Simulation summary

LAK on r2SCAN geometries predicts that a Ga atom (neighbours O at 1.85, 1.85, 1.87 and 1.88 Å; nearest metal Ga at 3.09 Å; 4.12 Å from the defect) at an O vacancy (charge +1; the missing O was bonded to 3 Ga; nearest metals Ga at 1.8 Å, Ga at 2.1 Å, Ga at 3.0 Å, Ga at 3.2 Å and Ga at 3.3 Å) in Ga2O3 in the amorphous state (remark: not checked against measurements; a learned potential made the glass; the isotropic part lacks core polarization; this form is never the stable one in HSE06) has an isotropic ⁶⁹Ga hyperfine coupling of 36.8 MHz, a principal ⁶⁹Ga hyperfine value (smallest in size) of 34.8 MHz, a principal ⁶⁹Ga hyperfine value (middle in size) of 35.3 MHz and a principal ⁶⁹Ga hyperfine value (largest in size) of 40.2 MHz. r²SCAN gives a Ga atom (neighbours O at 1.84, 1.86, 1.88 and 1.88 Å; nearest metal In at 3.06 Å; 2.42 Å from the defect) at an O vacancy holding two H (charge +1; as two H on metals; the missing O was bonded to 2 In, 1 Ga and 1 Zn; nearest metals Ga at 1.7 Å, Zn at 2.0 Å, In at 2.6 Å, In at 2.9 Å and Ga at 3.1 Å) in reduced-density amorphous InGaZnO4 (ρ = 5.53 g cm⁻³) (remark: a learned potential made the glass; the structure isn't a minimum in HSE06; this method's Ga and In couplings were 30 to 70% too small in two measured radicals; the isotropic part lacks core polarization; this form is never the stable one in HSE06) an isotropic ⁶⁹Ga hyperfine coupling of -55.5 MHz, a principal ⁶⁹Ga hyperfine value (smallest in size) of -53.3 MHz, a principal ⁶⁹Ga hyperfine value (middle in size) of -55.6 MHz and a principal ⁶⁹Ga hyperfine value (largest in size) of -57.7 MHz.